Calculated properties

r2SCAN-D4//ωB97X-D3(BJ) predicts that the gas-phase dissociative ionization e⁻ + ZrF4(NCMe) → ZrF3(NCMe) + F⁺ + 2 e⁻ (NCMe: acetonitrile) (remark: not checked against measurements) has a thermochemical threshold energy at 0 K of 24.19 eV. ωB97M-V//r2SCAN+rVV10 gives the reaction Zn* + 2 F* + SiBr4(g) → Zn vacancy + ZnFBr(g) + SiFBr3(g) at a top Zn atom (originally bonded to 5 F) on (110) surface of ZnF2 (1.65 nm² slab cell) (remark: r2SCAN+rVV10 missed its lab check on which materials etch) an overall reaction energy per atom removed of 2.45 eV. rev-vdW-DF2 gives Zn13Co [C2/m] (remark: not checked against measurements) a harmonic enthalpy of formation at 298 K of -0.053 eV/atom. RPBE predicts that a perfect crystal of fcc Ir (pulled normal to (111) at 0 K with the lateral lattice held and no shear, in its smallest cell, which allows no slip) (remark: not checked against measurements) has an ideal tensile strength (the highest normal stress) of 47.1 GPa.